DFT (LDA) run on (11-20) In2GaAs3 surface [P3m1], slab thickness = 8.4 Å finished: ionization energy = 5.0 eV
PBE0@PBE run on ilmenite-type MgGeO3 [R-3], (0001) surface, 9.2 Å film finished: ionization energy = 7.6 eV
PBE0@PBE run on (10-10) PbCa2F6 surface [P-3m1], slab thickness = 10.3 Å finished: ionization energy = 8.1 eV
TPSS run on K2S [Fm-3m], (111) surface, 8.5 Å film finished: ionization energy = 3.2 eV
PBE+D3 run on (110) Cs2AgGaF6 surface [Fm-3m], slab thickness = 9.5 Å finished: ionization energy = 6.4 eV
LAK run on (100) rutile-type SiO2 surface, slab thickness = 10.5 Å finished: ionization energy = 9.1 eV; vs expt.: SiO2 (amorphous): ionisation energy 9.4 eV
PBE+D3(BJ) run on ZrSSe [P3m1], freestanding sheet, 2L finished: ionization energy = 5.7 eV
PBE+D3(BJ) run on BiSbTe3 [R3m], sheet, 1 layer finished: ionization energy = 5.1 eV